Q: What does r2SCAN+rVV10 give for rhombohedral Be2 Eu1 Ge2 Li3 in R3̄m, rhombohedral?
A: The ΔHf is -0.35 eV atom⁻¹.